Computed values

At the DFT (PBEsol) level, MgCd2Te3 in Cmc2_1, No. 36 (remark: doubtful) shows an average high-frequency dielectric constant of 7.308 and a n_avg (long-wavelength limit, mean over directions) of 2.703.
According to DFT (PBEsol), K2Li4PSb in Pmm2, No. 25 (remark: doubtful) has an average high-frequency dielectric constant of 6.312 and a n_avg (long-wavelength limit, mean over directions) of 2.512.
According to r2SCAN meta-GGA, NaZr2N3 in P-3m1 has an average high-frequency dielectric constant of 7.304, a n_avg (long-wavelength limit, mean over directions) of 2.703 and a double refraction (ne − no) of -0.776.
According to DFT (PBEsol), KLiNb2O6 in R3, No. 146 has an average high-frequency dielectric constant of 5.242, a n_avg (long-wavelength limit, mean over directions) of 2.289 and a double refraction (ne − no) of -0.107.
According to DFT (PBEsol), NaIrS2 in R3m, No. 160 (remark: doubtful) has an average high-frequency dielectric constant of 10.11 and a n_avg (long-wavelength limit, mean over directions) of 3.179.
At the r2SCAN meta-GGA level, BaHfAs2O8 in C2/m, No. 12 (at 16 GPa) shows an average high-frequency dielectric constant of 3.480 and a n_avg (long-wavelength limit, mean over directions) of 1.865.
At the r2SCAN meta-GGA level, K2Al2SeS3 in P1, No. 1 shows an average high-frequency dielectric constant of 3.026 and a n_avg (long-wavelength limit, mean over directions) of 1.740.
According to r2SCAN meta-GGA, MgCdZn2Te4 in P-42m, No. 111 has an average high-frequency dielectric constant of 6.946 and a n_avg (long-wavelength limit, mean over directions) of 2.635.
At the DFT (PBEsol) level, FrAgCu2Te2 in C2/m, No. 12 (remark: doubtful) shows an average high-frequency dielectric constant of 6.157 and a n_avg (long-wavelength limit, mean over directions) of 2.481.
According to r2SCAN meta-GGA, K3RbBeP2 in R3m, No. 160 has an average high-frequency dielectric constant of 4.007 and a n_avg (long-wavelength limit, mean over directions) of 2.002.
According to DFT (PBEsol), Ag2SiSe3 in Cmc2_1, No. 36 (remark: doubtful) has an average high-frequency dielectric constant of 9.636 and a n_avg (long-wavelength limit, mean over directions) of 3.104.
According to r2SCAN meta-GGA, tetragonal double perovskite Sr2GaSbO6 has an average high-frequency dielectric constant of 3.985, a n_avg (long-wavelength limit, mean over directions) of 1.996 and a double refraction (ne − no) of 0.007.
According to r2SCAN meta-GGA, ScTlSnBr6 in P312 (-1.5% uniaxial strain along [1-100]) has an average high-frequency dielectric constant of 4.140 and a n_avg (long-wavelength limit, mean over directions) of 2.035.
According to DFT (PBEsol), Rb2K3NaF6 in C2, No. 5 has an average high-frequency dielectric constant of 2.022 and a n_avg (long-wavelength limit, mean over directions) of 1.422.
According to DFT (PBEsol), SrS2 in C2/c (remark: doubtful) has an average high-frequency dielectric constant of 6.151 and a n_avg (long-wavelength limit, mean over directions) of 2.480.
According to DFT (PBEsol), LiScNiSi in F-43m, No. 216 (remark: doubtful) has an average high-frequency dielectric constant of 20.07 and a n_avg (long-wavelength limit, mean over directions) of 4.480.